Simulation summary

PBEsol predicts that rhombohedral KAgF2 [R-3m] has a static dielectric constant of 4.1.
PBEsol predicts that rhombohedral ZnIn2TiO6 [R3] (under uniaxial strain of -4.5% in the [0001] direction) has a static dielectric constant of 20.7.
r²SCAN predicts that cubic Ta3VPt4Al4 [P-43m] has a volume of 17.9 Å³ per atom.
r²SCAN gives rhombohedral Na6B2AsP3 [R3] a volume of 23.0 Å³ per atom.
r²SCAN gives tetragonal AgIn2PSe2 [I-4m2] a volume of 27.3 Å³ per atom.
HSE06 predicts that tetragonal InAl4N2As3 [I-4m2] has a volume of 17.6 Å³ per atom.
r²SCAN gives orthorhombic SrNiPtZn2 [Cmcm] a density of 8.481 g/cm³, a mean distance to the nearest neighbour of 2.600 Å, a lattice constant a of 5.959 Å, a lattice constant b of 10.45 Å, a lattice constant c of 5.939 Å and a mean distance from the Pt site to its 5 nearest neighbours of 2.561 Å.
PET-OMAD-S (machine-learned potential) gives cubic Sc6Sn2N [Fm-3m] a shear modulus (Hill average) of 45.52 GPa, a Young's modulus (Hill average) of 115.2 GPa, an elastic constant C11 of 128.1 GPa, an elastic constant C12 of 58.42 GPa, an elastic constant C44 of 54.43 GPa and a Poisson's ratio (Hill average) of 0.265.
r²SCAN gives tetragonal BaScGeF [P4/nmm] (keeping the BaAlGeF lattice) a density of states within about 0.2 eV of the Fermi level of 0.322 states/eV per atom.
SevenNet-l3i5 (machine-learned potential) gives monoclinic Zn3AgAl2 [Pm] (remark: doubtful: it relaxed to a cell whose proportions differ from the given one's by over 8%) a volume of 16.3 Å³ per atom.
r²SCAN predicts that tetragonal MgSnN2 [I-42d] has a lattice constant a of 4.828 Å, a lattice constant c of 9.569 Å, a density of 5.094 g/cm³, a mean distance to the nearest neighbour of 2.080 Å, a shortest distance from N to its first shell of neighbours of 2.076 Å and a longest distance from N to its first shell of neighbours of 2.093 Å.
r²SCAN predicts that monoclinic CsAlSe2 [C2/c] has a formation energy of -1.40 eV per atom.
r2SCAN+rVV10 predicts that VPt2Ni2 [C2/m] has a volume of 12.7 Å³ per atom.
HISS+SOC predicts that rhombohedral SrAuNiZn [R3m] has a calculated band gap of 0.00 eV.
r²SCAN predicts that tetragonal Zr2TiMoN4 [I4/mmm] has a density of states within about 0.2 eV of the Fermi level of 0.603 states/eV per atom.
r²SCAN gives tetragonal ordered In0.5Al0.5Sn [P4/mmm] (remark: without LO-TO splitting) a highest zone-center phonon of 194 cm⁻¹.